Calculated properties

Within r²SCAN+rVV10, Ge2MnSe4 (No. 166) (external pressure of 2 GPa) is found to have a minimum optical phonon frequency ω_min at the Γ point (imaginary modes negative) of 42.95 1/cm.
Within SevenNet-0 (machine-learned potential), Cd2HgSSe2 (No. 156) is found to have a minimum optical phonon frequency ω_min at the Γ point (imaginary modes negative) of 26.64 1/cm.
Mg2Zn3STe4 (R3m) was studied in DFT-r2SCAN, where its minimum optical phonon frequency ω_min at the Γ point (imaginary modes negative) equals 30.53 1/cm, its average high-frequency dielectric constant equals 6.359 and its mean long-wavelength refractive index equals 2.522.
Within DFT-r2SCAN, Sr2HfZrP4 (No. 10) is found to have a minimum optical phonon frequency ω_min at the Γ point (imaginary modes negative) of 79.12 1/cm.
Na2LaBiS4 (No. 10) (+1% uniaxial deformation along [100]) was studied in DFT-PBEsol, where its minimum optical phonon frequency ω_min at the Γ point (imaginary modes negative) equals 54.47 1/cm, its average high-frequency dielectric constant equals 6.639 and its mean long-wavelength refractive index equals 2.577.
Within PET-MAD-S 1.6 (machine-learned potential), InGaSb2 (P2/m) (remark: doubtful) is found to have a minimum optical phonon frequency ω_min at the Γ point (imaginary modes negative) of 48.37 1/cm.
Within MEAM (force field), MnFe2Co (R-3m) is found to have a minimum optical phonon frequency ω_min at the Γ point (imaginary modes negative) of 80.85 1/cm.
Within MACE-MPA-0+D3(BJ) (machine-learned potential), In3Ga2P3As2 (No. 44) is found to have a minimum optical phonon frequency ω_min at the Γ point (imaginary modes negative) of 52.03 1/cm.